WReTe4 (P-6m2) by PBE (remark: doubtful: it includes the strain energy of another functional's geometry) → formation energy 0.17 eV per atom
MoVSn₂Se₈ (Pm) by LDA (remark: doubtful: it includes the strain energy of another functional's geometry) → formation energy -0.45 eV per atom
ZrO₂ (P4₂/nmc) by PW91 (remark: doubtful: it includes the strain energy of another functional's geometry) → formation energy -3.52 eV per atom [observed: ZrO2 (phase not stated): formation enthalpy -1101 kJ/mol (298 K)]
ordered In₀.₈Ga₀.₂Sb (R3m) by PBE → formation energy -0.12 eV per atom
Y₂PF₃ (Cmmm) by r²SCAN → formation energy -3.22 eV per atom
Ba2InTaO6 (P4/mmm) by r2SCAN+rVV10 → formation energy -2.98 eV per atom
ordered AlSe₀.₇₅S₀.₂₅ (P3m1) by PET-OMAD-S+D3(BJ) (machine-learned potential) → formation energy -0.66 eV per atom
CdGaS2Cl (P2/m) by r²SCAN → formation energy -0.70 eV per atom
LiCl (Pm-3m) by PBE → formation energy -1.56 eV per atom [observed: LiCl (Fm-3m): formation enthalpy -408 kJ/mol (298 K)]
GeSb4S4 (P-3m1) by rev-vdW-DF2 → formation energy -0.25 eV per atom
ordered Ga₀.₂Sc₀.₈N (I4/m) by PET-OMat-S (machine-learned potential) → formation energy -1.55 eV per atom
In₄P₂AsSb (Pmm2) by PBE → formation energy -0.18 eV per atom
Pb₂BiTaO₆ (P4/mmm) by PBE → formation energy -1.48 eV per atom
La₂MnSnO₆ (C2/m) by AM05 (remark: doubtful: it includes the strain energy of another functional's geometry) → formation energy -2.51 eV per atom
Ag5In3Sb4 (Pmm2) by LDA → formation energy 0.10 eV per atom
Mg₃GaN (Pm3̄m) by PBEsol → formation energy -0.41 eV per atom
TiCoPt₃Si₁₀ (R3m) by PET-OMat-S (machine-learned potential) → formation energy -0.38 eV per atom
InAlO₃ (Pm3̄m) by r²SCAN → formation energy -2.14 eV per atom
TiMo (R3̄m) by SevenNet-0 (machine-learned potential) (remark: doubtful: it relaxed to a cell whose proportions differ from the given one's by over 8%) → formation energy -0.17 eV per atom
AlGaPAs (C2) by PBEsol → formation energy -0.42 eV per atom
NaLaAu4O8 (I-4) by PBEsol → formation energy -1.10 eV per atom
T′-La2CuO4 (I4/mmm) by PBE (remark: doubtful: it includes the strain energy of another functional's geometry) → formation energy -2.65 eV per atom
Ti₄CrC₅ (C2/m) by PBE → formation energy -0.61 eV per atom
ScCu₂AlO₄ (P3̄m1) by r²SCAN → formation energy -2.37 eV per atom
TiNbNi₃Al₃ (R3m) by PET-OMat-S (machine-learned potential) → formation energy -0.43 eV per atom
Pb2HfZrO6 (P4/mmm) by PBEsol → formation energy -2.58 eV per atom
Bi₂Sb₄Se₆Te₃, nanosheet by PBE → formation energy -0.23 eV per atom
Li₄AgCl₅ (I4/mmm) by PBE → formation energy -1.54 eV per atom
NaNiSe₂ (C2/c) by PBEsol → formation energy -0.47 eV per atom
MgCuSe₂ (P3m1) by PBE → formation energy -0.60 eV per atom
Tm2Mn3Ni9P7 (P-6) by PBE → formation energy -0.74 eV per atom
CrS₂ (P3̄m1) by rev-vdW-DF2 → formation energy -0.69 eV per atom